{"compound": "SbNi3", "space_group": "Pmmn", "experiment": "formation enthalpy = -75.3 kJ/mol (δ)", "method": "DFT-PBEsol", "heat of formation [eV atom⁻¹]": -0.2}
{"compound": "hexagonal Cu2V3S6Te", "space_group": "P-62m, No. 189", "method": "PET-MAD-S 1.6 (machine-learned potential)", "heat of formation [eV atom⁻¹]": -0.8}
{"compound": "monoclinic NbMo3C2N2", "space_group": "Pm, No. 6", "method": "DFT-r2SCAN", "heat of formation [eV atom⁻¹]": -0.4}
{"compound": "trigonal GeBi3SbS7", "space_group": "P3m1, No. 156", "method": "optB88-vdW", "heat of formation [eV atom⁻¹]": -0.5}
{"compound": "HfSi5C3Ge3", "space_group": "Pm", "method": "DFT-PBEsol", "heat of formation [eV atom⁻¹]": 0.2}
{"compound": "trigonal ordered PtS0.75Se0.5Te0.75", "space_group": "P3m1, No. 156", "method": "PBE+D3(BJ)", "heat of formation [eV atom⁻¹]": 0.0}
{"compound": "rhombohedral Li2Pd3SC8", "space_group": "R-3m, No. 166", "method": "DFT-PBE", "heat of formation [eV atom⁻¹]": 1.5}
{"compound": "hexagonal Dy3LaCo2Al6", "space_group": "P63/mmc, No. 194", "method": "DFT-PBE", "heat of formation [eV atom⁻¹]": -0.4}
{"compound": "rhombohedral ordered In0.2Al0.8Sb", "space_group": "R3m, No. 160", "method": "r²SCAN+rVV10", "remark": "doubtful: it includes the strain energy of another functional's geometry", "heat of formation [eV atom⁻¹]": -0.2}
{"compound": "monoclinic PtRu2CoSi4", "space_group": "Pm, No. 6", "method": "DFT-PBE", "remark": "doubtful: it includes the strain energy of another functional's geometry", "heat of formation [eV atom⁻¹]": -0.6}
{"compound": "CrNbO4", "space_group": "Cmmm", "method": "DFT-r2SCAN", "remark": "doubtful: it includes the strain energy of another functional's geometry", "heat of formation [eV atom⁻¹]": -2.7}
{"compound": "CsCl-type MgSc", "system": "initial space group: Pmma", "method": "PET-OMat-S (machine-learned potential)", "heat of formation [eV atom⁻¹]": 0.0}
{"compound": "rhombohedral ScAlO3", "space_group": "R32, No. 155", "method": "MACE-MPA-0 (machine-learned potential)", "heat of formation [eV atom⁻¹]": -3.4}
{"compound": "tetragonal ordered Cs0.5Rb0.5F", "space_group": "P4/mmm, No. 123", "method": "DFT-PBEsol", "heat of formation [eV atom⁻¹]": -2.6}
{"compound": "rhombohedral Al5NP2As2", "space_group": "R3m, No. 160", "method": "DFT-PBE", "heat of formation [eV atom⁻¹]": -0.5}
{"compound": "rhombohedral CsS2O6", "space_group": "R-3m, No. 166", "method": "DFT-PBE", "heat of formation [eV atom⁻¹]": -0.6}
{"compound": "orthorhombic SnIn", "space_group": "Imma, No. 74", "method": "DFT-r2SCAN", "remark": "doubtful: it includes the strain energy of another functional's geometry", "heat of formation [eV atom⁻¹]": 0.1}
{"compound": "CoAgAl", "space_group": "F-43m", "method": "DFT (LDA)", "remark": "not the ground state; doubtful: it includes the strain energy of another functional's geometry", "heat of formation [eV atom⁻¹]": 0.5}
{"compound": "trigonal ordered Cd0.5Hg0.5BeS2", "space_group": "P3m1, No. 156", "method": "MACE-MPA-0 (machine-learned potential)", "heat of formation [eV atom⁻¹]": -0.6}
{"compound": "tetragonal CuGaTe2", "space_group": "I41/amd, No. 141", "experiment": "CuGaTe2 (I-42d): formation enthalpy = -168.2 kJ/mol", "method": "DFT-PBEsol", "heat of formation [eV atom⁻¹]": -0.1}
{"compound": "Hg2AsI", "space_group": "P3m1", "method": "PBE+D3(BJ)", "remark": "doubtful: it includes the strain energy of another functional's geometry", "heat of formation [eV atom⁻¹]": -0.1}
{"compound": "trigonal NbMoN2", "space_group": "P-3m1, No. 164", "method": "PET-MAD-S 1.6 (machine-learned potential)", "heat of formation [eV atom⁻¹]": -0.8}
{"compound": "SrCaFe2O6", "space_group": "P4/mmm", "method": "revPBE", "remark": "doubtful: it includes the strain energy of another functional's geometry", "heat of formation [eV atom⁻¹]": -2.0}
{"compound": "tetragonal TaW", "space_group": "I41/amd, No. 141", "method": "DFT-PBEsol", "remark": "doubtful: it includes the strain energy of another functional's geometry", "heat of formation [eV atom⁻¹]": 0.0}
{"compound": "tetragonal Li4VO4", "space_group": "I-4, No. 82", "method": "DFT (LDA)", "heat of formation [eV atom⁻¹]": -2.3}
{"compound": "Co3Ni3PdZn", "space_group": "P4mm", "method": "MACE-MPA-0 (machine-learned potential)", "heat of formation [eV atom⁻¹]": 0.0}
{"compound": "Mg2Hg3SeTe4", "space_group": "R3m", "method": "PET-OMAD-S+D3(BJ) (machine-learned potential)", "heat of formation [eV atom⁻¹]": -0.3}
{"compound": "orthorhombic ordered Sn0.75Ge0.25O2", "space_group": "Pmmm, No. 47", "method": "DFT (LDA)", "remark": "doubtful: it includes the strain energy of another functional's geometry", "heat of formation [eV atom⁻¹]": -2.0}
{"compound": "hexagonal CdS", "space_group": "P63mc, No. 186", "system": "starting from the P63mc structure", "experiment": "CdS (α (hexagonal), P63mc): formation enthalpy = -162 kJ/mol (298 K)", "method": "DFT-r2SCAN", "heat of formation [eV atom⁻¹]": -0.8}
{"compound": "MgNiSiO4 olivine", "method": "PBE+U", "heat of formation [eV atom⁻¹]": -2.7}
{"compound": "monoclinic ordered W0.75Mo0.25Te2", "space_group": "Pm, No. 6", "method": "PET-OMat-S (machine-learned potential)", "remark": "doubtful: it includes the strain energy of another functional's geometry", "heat of formation [eV atom⁻¹]": -0.1}
{"compound": "tetragonal MnFeCo6", "space_group": "P4/mmm, No. 123", "method": "SevenNet-l3i5 (machine-learned potential)", "heat of formation [eV atom⁻¹]": 0.0}